Computed values

| compound | system | functional | remark | result |
|---|---|---|---|---|
| amorphous Al2O3 film on amorphous InGaZnO4 | added S atom (bonded to 3 O at 1.51 to 1.61 Å; 2.3 Å into the amorphous InGaZnO4 from the interface) at an O vacancy with added S (charge +6; 2.3 Å into the amorphous InGaZnO4 from the interface) in a stack | PBEsol ΔSCF on HSE06 geometries | atoms' shifts narrowly missed their lab check; one small model of the interface; includes a wider rearrangement of the stack; an unsure alignment; atoms move off their sites; the passivant doesn't stay bonded at the defect | S 2p3/2 core-level binding energy referenced to the a-InGaZnO4 VBM (calibrated against one experimental line) 166.84 eV |
| clean (110) surface of tungsten | S atom (bonded to 3 O and C) of intact adsorbed MeSO3H, adsorbed at an areal density of 0.88/nm² | RPBE ΔSCF on r²SCAN+rVV10 geometries | its lab check passed, but had no case like this; at best metastable, as a reacted form is lower | BE(S 2p3/2) relative to the Fermi edge with single-line experimental calibration 168.57 eV |
| zinc-blende ZnS(110), with one H2S for each top Zn, a third of them split into SH and H | surface S atom (bonded to 2 H and Zn; donating an H bond to Cl, donating an H bond to S; level with the adsorbate-free surface's top heavy atom) beside reacted HCl (split into Cl (on Zn) and H (on S)), coverage 0.82 per nm² | HSE06 ΔSCF on r²SCAN+rVV10 geometries | its lab check passed, but had no case like this; the surface is metastable, as it has a lower form; other products may be lower | BE(S 2p3/2) relative to E_vac of the surface prior to adsorption (single-line experimental calibration) 168.72 eV; S 2p3/2 binding energy shift relative to the substrate peak 2.36 eV |
| amorphous HfO2 with 6.7 F atoms/nm² | S atom (bonded to H and C, and to Hf of the surface) of intact adsorbed EtSH, adsorbed at an areal density of 0.84/nm² | r²SCAN ΔSCF on r²SCAN+rVV10 geometries | its lab check passed, but had no case like this; one small patch, and a learned potential made the glass; the surface is metastable, as it has a lower form | BE(S 2p3/2) relative to E_vac of the surface prior to adsorption (single-line experimental calibration) 169.60 eV |